Simulation summary

Calculations on PbVO3Cl(001) surface in No. 62 (10.7 Å thick) with HISS+SOC yield an ionization energy of 8.4 eV.
With PBEsol+SOC, we obtain for the (010) face of Mn2ZrWO8 (manganese zirconium tungsten oxide) in No. 65 (3.5 Å thick) (remark: not the ground state) an ionization energy of 7.0 eV.
With DFT (r2SCAN), we obtain for the (100) face of RbNaS (rubidium sodium sulfide) in No. 129 (11.6 Å thick) an ionization energy of 3.8 eV.
Calculations on a sheet of Ge4SSe2Te in Pm (1 layer) with rVV10 yield an ionization energy of 4.7 eV.
With DFT (PBEsol), we obtain for the (100) surface of In4GaAs5 in I-4 (19.0 Å film) an ionization energy of 4.7 eV.
With PBEsol+SOC, we obtain for the (001) face of thallium(I) astatide (TlAt) in No. 225 (10.5 Å thick) an ionization energy of 4.5 eV.
With DFT (PBEsol), we obtain for the (010) face of Cs2BeO2 (cesium beryllium oxide) in No. 12 (8.8 Å thick) an ionization energy of 3.2 eV.
With DFT (PBEsol), we obtain for the (100) surface of Ga3PAs2 in C2 (11.8 Å film) an ionization energy of 5.0 eV.